tetragonal P42/nmc HfO2 with Si substituting 6.25% of the cations, Hf30Si2O64 SQS supercell, one configuration, matched to the polar phase's (111) plane at 0% biaxial strain, own lowest-energy orientation by r²SCAN+rVV10 (remark: not checked against measurements; the tetragonal cell is distorted, and is tetragonal only on average) -> shortest lattice parameter of the pseudocubic cell 5.049 Å, pseudocubic lattice parameter bpc, with apc ≤ bpc ≤ cpc 5.070 Å, longest pseudocubic lattice parameter 5.209 Å
amorphous phase of InGaZnO4 (270 K/ps quench), O vacancy (charge +1; the missing O was bonded to 1 In and 2 Ga; nearest metals Ga at 1.5 Å, Ga at 1.7 Å, In at 2.4 Å, In at 3.4 Å and In at 3.7 Å) by LAK on r²SCAN geometries (remark: not checked against measurements; a learned potential made the glass; this form is never the stable one in HSE06) -> square root of the second central moment of the full EPR spectrum due to In, Ga and H hyperfine interactions 58.8 mT, square root of the second central moment of the full EPR spectrum due to In, Ga and H hyperfine interactions without the nucleus contributing most 29.9 mT, PR_spin (fraction of cell, ≈170 atoms) 0.051
CHNC/Ni(111) by r²SCAN+rVV10//rev-vdW-DF2 (remark: the same calculation in rev-vdW-DF2 missed its lab check) -> formation energy referenced to gas-phase CH4, NH3 and H2 4.32 eV
gaseous AlF(NH2)2, name: diamidofluoroaluminium by ωB97M-V//ωB97X-D3(BJ) (remark: not checked against measurements) -> adiabatic ionization potential 9.55 eV
methylated amorphous SiO2 (a model of SiOCH), with 2.8 Si-CH3 and 1.4 OH per nm², reaction O-H* + AlHMe2 → O-AlMe2* + H2 (AlHMe2 = hydridodimethylaluminium), 1.45 nm² cell by r²SCAN+rVV10 (remark: one patch of a glass that a learned potential made; the slab may have a lower form) -> partial charge of the reacting O atom at the transition state from Bader analysis -1.56 e, partial charge of the reacting Al atom at the transition state from Bader analysis 2.40 e
HNEtMe adsorbed on TiN(111), with a full layer of NH in the places of the next N, intact molecule, surface coverage 1.08 nm^-2 by vdW-DF2 (remark: not checked against measurements; an idealized termination) -> ΔE_ads (negative means binding) -0.41 eV
amorphous Si3N4 with 4.3 NH2 and 4.3 NH per nm², reaction tBuCOOH → O2CtBu* + H* (by O-H scission, opening one of the surface's Si-N bonds; tBuCOOH = pivalic acid), 1.16 nm² cell, gas at 10 Pa by transition-state theory on HSE06-D3(BJ)//r²SCAN+rVV10 (remark: r2SCAN+rVV10 missed its lab check on sticking probabilities; its edge-sharing tetrahedra may be unusually reactive; one patch of a glass that a learned potential made; the product can fall back, so it assumes a further step that takes 1 s; the slab has a lower form) -> lg(r_net / s⁻¹) per site, competing pathways excluded, T = 150 °C 1.2, lg(r_net / s⁻¹) per site, competing pathways excluded, T = 250 °C -1.6, lg(r_net / s⁻¹) per site, competing pathways excluded, T = 350 °C -3.5, lg(r_net / s⁻¹) per site, competing pathways excluded, T = 450 °C -4.9
gas-phase adduct of BCl3 with (CH3)2NNH2 preceding protonolysis to BCl2NHN(CH3)2 and HCl, singlet state by PBE0-D3(BJ)//ωB97X-D3(BJ) (remark: not checked against measurements) -> 298 K enthalpy referenced to the isolated reactants -116.2 kJ mol⁻¹
the reaction Ir(EtCp)* → Ir(cyclo[C(CHCH3)CHCHCHCH])* + H* on Ir(111) by optB88-vdW//rev-vdW-DF2 (remark: this method puts whole depositions too far uphill) -> reaction energy for separately adsorbed reactants and products 0.23 eV
elemental silicon (Si) (Fd-3m), ordered alloy with B substituting for 1 of 32 Si atoms, neutral Si31B supercell, space group I-43m, (111)[11-2] shear, all other stress components relaxed by RPBE -> true (Cauchy) shear stress when sheared by 21% 7.42 GPa, true (Cauchy) shear stress when sheared by 24.5% 7.61 GPa, true (Cauchy) shear stress when sheared by 28% 7.87 GPa, true (Cauchy) shear stress when sheared by 29.9% 7.95 GPa, true (Cauchy) shear stress when sheared by 31.5% 7.90 GPa, true (Cauchy) shear stress when sheared by 33.2% 7.72 GPa
conversion of H2O + Ta(O)(OH)2(NHTa(O)(OH)2) to Ta(O)(OH)2(NH2) + Ta(O)(OH)3 in water, 1 M undissociated species in pure water, implicit solvent only by r²SCAN-D4/SMD//B3LYP-D4 (remark: checked against only a few measurements) -> ΔG_rxn at 25 °C -49.4 kJ mol⁻¹
wurtzite AlN with Ga on 16.7% of the cation sites, stress-free, one quasi-random Al40Ga8N48 cell, lowest unconstrained path found for polarization reversal in 48 formula units by r²SCAN+rVV10 -> volume per cation site at the transition state 21.50 Å³, c/a ratio in the transition-state geometry 1.627, calculated bandgap (at the transition state) 4.0 eV
clean W(110) surface, reaction MoCl5 → MoCl4* + Cl* at a full inhibitor layer of tris(dimethylamino)(methyl)silane (bound by SiMe(NMe2)3 → SiC5H15N2* + C2H6N*; 1.3 per nm²), less one molecule per cell,, slab cell with a surface area of 1.48 nm² by r²SCAN+rVV10 -> partial charge of the reacting Mo atom at the transition state from Bader analysis 0.99 e, partial charge of the reacting Cl atom at the transition state from Bader analysis -0.63 e
Ru(CO)2/Ru(10-11) by rev-vdW-DF2 -> minimum Ru-Ru bond length between adsorbate and surface 2.53 Å, shortest C-Ru distance (adsorbate C, surface Ru) 1.95 Å, shortest O-Ru distance (adsorbate O, surface Ru) 2.22 Å, longest ruthenium-carbon bond length in the adsorbate 2.40 Å, length of the Ru–O bond in the adsorbed state 2.13 Å, length of the C–O bond in the adsorbed state 1.25 Å
a Si dangling bond (backed by two Si and one O) with added H near the interface of SiO2 on Si(001) (model 3), 0.8 Å into the Si from interface 2 by r2SCAN meta-GGA (remark: one site in one model; a lower structure may be missing; the same calculation in HSE06 missed its lab check) -> passivation energy E_pass vs. molecular H2 (EF = Ev + Eg/2 of Si, exothermic if negative) -1.03 eV
Al substituting for Si at the tetragonal MoSi2(110)/Ti-terminated TiN(111) coincidence interface, solute coverage 1 atom per 0.71 nm², 4:9 coincidence cell, 0.1° rotation, TiN strained 0.9% and 0.6% by r2SCAN meta-GGA (remark: not checked against measurements; an idealized interface, with no sites tried inside the TiN; the conductor would break within itself first) -> impurity segregation energy to the cleaved TiN face from substitutional solution in bulk MoSi2 (negative favours segregation) 1.14 eV